DFT results

HCN on Al-terminated Ni2Al3(10-11) by detailed balance with unit sticking on RPBE//rev-vdW-DF2 (remark: the same calculation in rev-vdW-DF2 missed its lab check on binding energies) -> log10 of the desorption rate constant in s⁻¹ (200 °C) -0.8, log10 of the desorption rate constant in s⁻¹ (300 °C) 2.4, log10 of the desorption rate constant in s⁻¹ (400 °C) 4.5
PF3 on Si-terminated Mo5Si3(110) by detailed balance with unit sticking on RPBE//rev-vdW-DF2 (remark: the same calculation in rev-vdW-DF2 missed its lab check on binding energies) -> log10 of the desorption rate constant in s⁻¹ (200 °C) 11.0, log10 of the desorption rate constant in s⁻¹ (300 °C) 12.0, log10 of the desorption rate constant in s⁻¹ (400 °C) 12.6
BHF2 adsorbed on the Rh(100) surface by detailed balance with unit sticking on rev-vdW-DF2 (remark: this method missed its lab check on binding energies; some starts fell apart, so it may be short-lived) -> log10 of the desorption rate constant in s⁻¹ (200 °C) 13.8, log10 of the desorption rate constant in s⁻¹ (300 °C) 13.8, log10 of the desorption rate constant in s⁻¹ (400 °C) 13.7
CuI* on Al/Cu-terminated θ-CuAl2(101) by detailed balance with unit sticking on rev-vdW-DF2 (remark: this method missed its lab check on binding energies) -> log10 of the desorption rate constant in s⁻¹ (200 °C) -18.4, log10 of the desorption rate constant in s⁻¹ (300 °C) -12.5, log10 of the desorption rate constant in s⁻¹ (400 °C) -8.3
AlH2(iPr-amd) adsorbed on Al-terminated NiAl(100), iPr-amd: N,N'-diisopropylacetamidinate by detailed balance with unit sticking on rev-vdW-DF2 (remark: this method missed its lab check on binding energies; some starts fell apart, so it may be short-lived) -> log10 of the desorption rate constant in s⁻¹ (200 °C) -11.4, log10 of the desorption rate constant in s⁻¹ (300 °C) -5.7, log10 of the desorption rate constant in s⁻¹ (400 °C) -1.8
SiFI3/C54-TiSi2(131) (Si/Ti-terminated, axis convention a < b < c) by detailed balance with unit sticking on RPBE//rev-vdW-DF2 (remark: the same calculation in rev-vdW-DF2 missed its lab check on binding energies; an adsorbate has partly split; close to its periodic image, so may depend on the cell's size; some starts fell apart, so it may be short-lived) -> log10 of the desorption rate constant in s⁻¹ (200 °C) 5.5, log10 of the desorption rate constant in s⁻¹ (300 °C) 7.4, log10 of the desorption rate constant in s⁻¹ (400 °C) 8.7